Nb2VWC3 (No. 160) by WC -> density of states within about 0.4 eV of the Fermi level 0.417 states/eV per atom
ZrMo6P4 (No. 187) by v2-sregTM -> density of states within about 0.4 eV of the Fermi level 0.671 states/eV per atom
D019 Ni3In, Ag atom occupying a Ni lattice site (Ag_Ni), 8.33% Ag by r2SCAN meta-GGA -> density of states within about 0.4 eV of the Fermi level 0.808 states/eV per atom, spin polarisation near the Fermi level -38.86 %, largest spin moment on one atom 0.365 μB
Cu6InSi (No. 25), neutral vacant In site (Vac_In), 32-atom cell by DFT-LDA -> density of states within about 0.4 eV of the Fermi level 0.307 states/eV per atom
Ti5Ge3O (No. 193), vanadium atom occupying a Ti lattice site (8-fold site), 1 in 20 by HSE06 hybrid DFT -> density of states within about 0.4 eV of the Fermi level 0.376 states/eV per atom
CoNi2Cu3Al6 (No. 65), Cd atom occupying an Al lattice site (Cd_Al) (8-fold site), 8.33% Cd by r2SCAN meta-GGA -> density of states within about 0.4 eV of the Fermi level 0.292 states/eV per atom, spin polarisation near the Fermi level -5.19 %, net spin moment of the cell 1.27 μB, largest spin moment on one atom 0.706 μB
Co4NiAg3 (No. 65) by HSE06 hybrid DFT (remark: doubtful: the cells may be in different spin or electronic states, so their differences needn't come from the stated change) -> density of states within about 0.4 eV of the Fermi level 0.277 states/eV per atom, spin polarisation near the Fermi level -27.50 %
V2MoFe (No. 123), neutral Mo-on-vanadium antisite (Mo_V), 32-atom cell by vdW-DF2 -> density of states within about 0.4 eV of the Fermi level 0.995 states/eV per atom